rhombohedral ClKPTi (R3m, no. 160), -1.5% [0001] uniaxial strain | GGA-PBEsol | average strain perpendicular to the loading direction: 0.467 %
hexagonal Ag10KY (P6/mmm, no. 191), +0.8% [1-100] uniaxial strain | GGA-PBEsol | average strain perpendicular to the loading direction: -0.265 %
SmLa (R-3m), -0.75% uniaxial strain along [1-100] | GGA-PBE | average strain perpendicular to the loading direction: 0.193 %
trigonal C2NbSi (P3m1, no. 156), +2% [11-20] uniaxial strain | GGA-PBEsol | average strain perpendicular to the loading direction: -0.505 %